Computed values

When the etch step (*O)2SiF2 + HF(g) → (*O)SiF3 + *OH (HF breaking the Si-O back bond, with a neighbouring group of the surface as the proton's relay; once the site has reacted with 1 HF) on α-quartz SiO2(10-10) at 7.6 vicinal silanol groups/nm² (supercell cross-section 1.31 nm²) is calculated with HSE06-D3(BJ)//r2SCAN+rVV10 with a CCSD(T) cluster correction (remark: not checked against measurements), the adsorption energy before reaction (negative if bound) is -0.69 eV and the reaction energy (from the separated reactants to the product) is -0.37 eV.
When the H-H pair (H(i)–H(i)) in A-type lanthanum(III) oxide (charge 0, C2h symmetry, local vibrational mode: the 2nd highest of 4, mainly a rattling of the whole H2 molecule) is calculated with r²SCAN, the isotope shift of the harmonic wavenumber (D in place of H at both of the defect's H) is -217.3 cm-1 and the harmonic H/D wavenumber ratio (D in place of H at both of the defect's H) is 1.368.
When CH3CH(CH3)OH on chd-precovered Ru(0001) (1.9 chd/nm²) (1.59 nm² cell, chd: 1,3-cyclohexadiene) is calculated with rev-vdW-DF2, the shortest bond from adsorbate O to surface Ru is 2.33 Å, the longest C-C bond length within the adsorbate is 1.52 Å and the C-O bond length within the adsorbate is 1.46 Å.
When a Sc substitutional on Al in alpha-aluminium oxide (charge -1, spin 1/2, about C1 symmetry, nucleus: O with 4 Al at 1.85 to 1.97 Å, 3.32 Å from the atom with the most spin, mean of 2 alike) is calculated with r2SCAN on HSE06 geometries, the quadrupole coupling eQVzz/h of ¹⁷O is 2.21 MHz and the net spin on the atom (in its Voronoi cell) is 0.023 electrons.
We ran r²SCAN on an O atom (bonded to 1 In, 1 Ga and 2 Zn; 2.61 Å from the defect) at an O vacancy with one H 2.1 Å away (charge -1; as H on metal; the missing O was bonded to 2 Ga and 1 Zn; the metals nearest to the vacant site are Ga at 1.4 Å, Ga at 1.4 Å, Zn at 1.9 Å, Ga at 3.8 Å and In at 3.8 Å) in amorphous InGaZnO4 of low density (5.24 g/cm³) (remark: not checked against measurements; a learned potential made the glass; metals trap two of the electrons, and in HSE06 such forms are almost never as stable as charge +1; without the cell's charged background, about 0.2 eV higher per unit of positive charge; with the core hole its sign may differ) and found that its initial-state O 1s binding-energy shift (relative to its element's mean in the defect-free film) is -0.12 eV and its initial-state O 1s binding-energy shift (relative to the same atom without the defect) is -0.09 eV.
When the N-Te pair (N(Si)–Te(Si)) in diamond cubic elemental silicon (space group Fd-3m) (lowest-energy configuration for each charge state) is calculated with DD-r2SCAN, the lowest principal value of the elastic dipole (positive if it expands the crystal) (charge +1, Fermi level at the valence band top) is -13.2 eV, the middle principal value of the elastic dipole (positive if it expands the crystal) (charge +1, Fermi level at the valence band top) is -13.2 eV and the highest principal value of the elastic dipole (positive if it expands the crystal) (charge +1, Fermi level at the valence band top) is 9.3 eV.
We ran ωB97M-V without VV10//ωB97X-D3(BJ) on gaseous LaCl3(CO) (name: carbonyltrichlorolanthanum) (remark: not checked against measurements) and found that its mean static electronic polarizability is 14.9 Å³.
We ran PBE0-D3(BJ)//ωB97X-D3(BJ) on the reactant complex of the gas-phase protolysis Al(CH3CH(CH3)O)(CH3)2 + CH3C(O)OH → Al(CH3CH(CH3)O)(CH3C(O)O)(CH3) + CH4 (multiplicity = 1) (remark: not checked against measurements) and found that its enthalpy at 298 K relative to the separated reactants is -85.7 kJ/mol.
When C on O's site next to N on O's site in HfO2 (space group Pca21) (charge 0, spin 1/2, on the O site with 4 Hf at a mean 2.18 Å and the O site with 4 Hf at a mean 2.18 Å, about C1 symmetry, nucleus: N with 1 C at 1.45 Å and 4 Hf at 2.13 to 2.53 Å, part of the defect, 1.45 Å from the atom with the most spin) is calculated with DD-PBE0 on HSE06 geometries (remark: the electron may be partly the host's own), the isotropic ¹⁴N hyperfine coupling a is 2.56 MHz, the axial ¹⁴N hyperfine coupling b (A∥ = a + 2b) is 7.66 MHz and the net spin on the atom (in its Voronoi cell) is 0.156 electrons.
When the reaction HF(g) → HF(surface, split or whole) on AlN(0001) with F:Al(top) = 3:4 after 6.0 HF per nm² have adsorbed (1.00 nm^2 surface supercell) is calculated with r2SCAN+rVV10 (remark: not checked against measurements; a rebuilt layer, which a real surface needn't reach; the polar slab has an unscreened field), the mean reaction energy (from zero up to this coverage) is -2.24 eV and the mean reaction energy (from 4.0 per nm² up to this coverage) is -2.07 eV.
We ran PBEsol on HSE06 geometries on a Pd substitutional on Ga in beta-gallia (charge -1, spin 1, on the Ga site with 6 O at a mean 2.00 Å, about Cs symmetry, nucleus: Ga with 4 O at 1.84 Å, 3.29 Å from the atom with the most spin) (remark: the sign means little, as η is near 1) and found that its quadrupole coupling eQVzz/h of ⁶⁹Ga is -20.8 MHz.
When the Mg-vacancy pair (Mg(Zr)–V(O)) in baddeleyite (zirconium oxide) (charge +1, spin 1/2, on the O site with 3 Zr at a mean 2.09 Å, about C1 symmetry, nucleus: O with 2 Zr at 2.01 to 2.12 Å and 1 Mg at 2.12 Å, 2.57 Å from the atom with the most spin) is calculated with DD-PBE0 on HSE06 geometries (remark: this charge is never the stable one), the isotropic ¹⁷O hyperfine coupling a is -17.8 MHz, the axial ¹⁷O hyperfine coupling b (A∥ = a + 2b) is -13.7 MHz, the quadrupole coupling eQVzz/h of ¹⁷O is 1.70 MHz and the net spin on the atom (in its Voronoi cell) is 0.080 electrons.
We ran HSE06 ΔSCF on a Hf atom (bonded to 6 O at 1.90 to 2.24 Å and 1 H at 1.94 Å; bonded to the added H; 1.6 Å into the monoclinic HfO2 from the interface) at interstitial H (charge -1; 0.4 Å into the monoclinic HfO2 from the interface) in a stack of layer of (001)-oriented m-HfO2 with an amorphous SiO2 underlayer (remark: atoms' shifts narrowly missed their lab check; one small model of the interface; the frozen core made Hf's shifts 21% too large in test molecules) and found that its core-level Hf 4f binding-energy shift (relative to the mean line inside the monoclinic HfO2 without the defect) is -1.15 eV.
When a Zn atom (bonded to 4 O; 3.89 Å from the defect) at an O vacancy holding one H (charge +1; as H on metal; the missing O was bonded to 1 Ga and 2 Zn; nearest metals Ga at 1.7 Å, Zn at 1.9 Å, Zn at 3.3 Å, Zn at 3.3 Å and Ga at 3.3 Å) in amorphous gallium zinc oxide with an atomic Ga:Zn ratio of 1:2 is calculated with r²SCAN (remark: not checked against measurements; a learned potential made the glass; without the cell's charged background, about 0.2 eV higher per unit of positive charge; with the core hole its sign may differ), the initial-state Zn 1s binding-energy shift (relative to its element's mean in the defect-free film) is 0.17 eV and the initial-state Zn 1s binding-energy shift (relative to the same atom without the defect) is 0.03 eV.
We ran ωB97M-V//ωB97X-D3(BJ) on the gas-phase dissociative electron attachment e⁻ + SbCl2(NHtBu) → SbCl(NHtBu)⁻ + Cl (remark: not checked against measurements) and found that its thermochemical threshold energy at 0 K is 1.94 eV.
We ran r²SCAN on an Au substitutional on Ti in tetragonal strontium titanium oxide (net charge -1 e) and found that its Bader charge of O (mean over 4 atoms 2.0 Å from the defect's centre) is -1.18 e, its Bader charge of O (mean over 2 atoms 2.3 Å from the defect's centre) is -1.20 e, its Bader charge of Sr (mean over 8 atoms 3.4 Å from the defect's centre) is 1.62 e, its Bader charge of Ti (one atom 3.9 Å from the defect's centre) is 2.28 e and its Bader charge of Ti (mean over 2 atoms 4.0 Å from the defect's centre) is 2.25 e.
When the C-H pair (C(Si)–H(i)) in zinc-blende SiGe (ordered-alloy cell, spin magnetization 1 μB with defect charge 0 and 0 μB with defect charge -1, defect charge -1 taken in a metastable atomic arrangement) is calculated with DD-r2SCAN (remark: the same atoms are lower as another defect), the mass-weighted displacement ΔQ between the charge states (0/-1) is 2.63 amu^½ Å and the largest displacement of an atom between the charge states (0/-1) is 0.24 Å.
When a C atom (in C11H24HfN3; bonded to H, 2 C and Hf; one of 5 alike) of reacted HfCp(NMe2)3 (turned into C11H24HfN3 (with H from the slab, on O)) on dimerized Ge(100) (2×1) fully covered by OH/H pairs, one per dimer, with the OH groups in line along one side of the row (at a coverage of 0.78/nm²) is calculated with r2SCAN+rVV10 (remark: other products may be lower), the bond length C-H is 1.08 Å, the shortest bond length C-C is 1.41 Å, the longest bond length C-C is 1.42 Å, the bond length C-Hf is 2.53 Å and the height above the adsorbate-free surface's top heavy atom is 2.4 Å.
When O_i defect in amorphous In-Zn oxide, cation ratio In:Zn = 1:2 (at a site where it rests at charge 0 as a peroxide ion, with O bonded to Zn at 1.97 Å, Zn at 2.08 Å, and O bonded to In at 2.13 Å, In at 2.23 Å, Zn at 2.42 Å) is calculated with DD-PBE0 (remark: a learned potential made the glass; not checked against measurements, and a related check on crystals missed; a single hole may be bound too weakly; one site in one model; includes a lasting rearrangement of the glass), the effective correlation energy U is -0.73 eV.
We ran HSE06 on r2SCAN geometries on a Zn atom (bonded to 4 O and 1 H; to 4 O without the defect; 1.76 Å from the defect) at interstitial H (charge -1; as H on metal; nearest metals Zn at 1.7 Å, Zn at 1.8 Å, Zn at 2.2 Å, Zn at 2.7 Å and Zn at 2.7 Å) in amorphous In-Zn oxide (In:Zn = 1:5) (remark: such values missed their lab check; a learned potential made the glass; usually not the lowest form at this charge) and found that its quadrupole coupling C_Q of ⁶⁷Zn is 18.9 MHz.
We ran HSE06-D3(BJ)//r2SCAN+rVV10 on the ligand transfer F* + Al(CH3)3 → CH3* + AlF(CH3)2, which hands CH3 to a top Zn atom (originally bonded to 4 F and 1 O) on fluorinated wz-ZnO(10-10), 11.9 F nm⁻² (1.34 nm^2 surface supercell) (remark: r2SCAN+rVV10 missed its lab check on barriers; a higher saddle may lie on the way; a lower path may exist; a more strongly bound state lies off this path; the saddle may be that of another motion; the surface is metastable, as it has a lower form) and found that its overall barrier (largest rise from any state to a later one, desorption included) is 1.48 eV.
We ran r²SCAN on polar Pca2₁ Hf0.5Zr0.5O2 with cation-site fractions of 3.12% Ge and 3.12% Ce (unstressed, disorder represented by a single Hf15Zr15GeCeO64 quasirandom cell) and found that its mean static permittivity (at fixed strain) is 24.4, its static permittivity along the long axis a (at fixed strain) is 20.7, its static permittivity along b (at fixed strain) is 26.5 and its static permittivity along the polar axis c (at fixed strain) is 26.1.
We ran rev-vdW-DF2 on CH3CH2CH2CH3 adsorbed on CoSi2(110) exposing both Co and Si atoms (remark: this method missed its lab check on binding energies) and found that its harmonic free energy of adsorption at 10 Pa (200 °C) is 0.68 eV, its harmonic free energy of adsorption at 10 Pa (300 °C) is 0.91 eV and its harmonic free energy of adsorption at 10 Pa (400 °C) is 1.13 eV.
When the reaction 3 MoO2Br2(g) + 4 N2H4(g) → Mo(s) + 2 MoOBr3(g) + 4 H2(g) + 4 N2(g) + 4 H2O(g) is calculated with rev-vdW-DF2 (remark: this method missed its lab check, putting depositions too far uphill), the electronic reaction energy is -0.32 eV, the reaction free energy with each gas at 1 bar (200 °C) is -6.16 eV, the reaction free energy with each gas at 1 bar (300 °C) is -7.13 eV and the reaction free energy with each gas at 1 bar (400 °C) is -8.11 eV.
When an ordered monolayer of the sulfonic acid C12H26O3S (R-SO3H → RSO3* + ½ H2, R = dodecyl) on bare Pt(111) (4.28 molecules per nm², 2 per cell) is calculated with rev-vdW-DF2 (remark: not checked against measurements), the work function of the uncoated surface is 5.99 eV.
We ran r2SCAN on HSE06 geometries on the Ge-P pair (Ge(Si)–P(Si)) in β-trisilicon tetranitride (space group P6_3/m) (charge 0, spin 1/2, about C1 symmetry, nucleus: Ge with 4 N at 1.86 to 2.02 Å, part of the defect and with the most spin) (remark: this charge is never the stable one) and found that its quadrupole coupling eQVzz/h of ⁷³Ge is 28.7 MHz and its net spin on the atom (in its Voronoi cell) is 0.370 electrons.
When Ti(CH3CH(CH3)O)4* → Ti(CH3CH(CH3)O)3* + CH3CH(CH3)O* over Si-terminated C54 TiSi2(111) at 4.4 preadsorbed I per nm² (cell cross-section 1.82 nm^2) is calculated with r2SCAN+rVV10//rev-vdW-DF2 (remark: the same calculation in rev-vdW-DF2 missed its lab check on clean surfaces' barriers; the surface itself rearranges; the layer rearranges into a higher form than its reference, and a lower one may exist; any barrier to entering the layer is left out; only an estimate, as no saddle converged), the energy of the transition state relative to the gas-phase reactant is 0.06 eV.
When the reaction Ru(acac)2(CO)2* → Ru(acac)(CO)2* + acac* on Ru/Si-terminated CsCl-type RuSi(110) (acac: acetylacetonate) is calculated with rev-vdW-DF2 (remark: DFT didn't follow the whole path), the zero-point correction to the forward barrier is -0.08 eV.
When a Si dangling bond (backed by two Si and one Ge) near the interface of SiO2 on Si0.75Ge0.25(110) strained to Si (0.8 Å into the Si0.75Ge0.25 from interface 2, total charge +1, reaction: Si-H + H on an anion → bare Si + H2) is calculated with HSE06 (remark: one path at one site in one model; the H2 is bound to the site; this method missed its lab check), the energy of the transition state relative to the neutral dangling bond alone, H2 in the gas and a hole at the valence edge of Si0.75Ge0.25 is 0.32 eV and the energy of the final state relative to the neutral dangling bond alone, H2 in the gas and a hole at the valence edge of Si0.75Ge0.25 is 0.12 eV.
When an Au substitutional on Ge in alpha-quartz germanium oxide (space group P3_121) is calculated with G0W0 from r2SCAN + r2SCAN relaxation energies (remark: spin-orbit coupling matters here, and is left out; less sure for a partly filled d or f shell; an unsure finite-size correction; the host's gap may be too narrow; not converged with the cell's size; not checked against measurements), the transition level above valence band (-1/-3) is 5.54 eV.
When the reaction cyclo[CCH2CHCHCCHCHCH]* → cyclo[CCHCHCHCCHCHCH]* + H* on Rh(100) is calculated with rev-vdW-DF2 (remark: this method missed its lab check), the activation barrier from the adsorbed reactant is 0.51 eV.
We ran RPBE on equiatomic cobalt-iron (space group Pm-3m) (under uniaxial tension along [110], all other stress components relaxed) (remark: the same calculation in PBEsol missed its lab check; in PBEsol an instability sets in before the peak) and found that its ideal tensile strength (first peak of the true stress) is 32.4 GPa.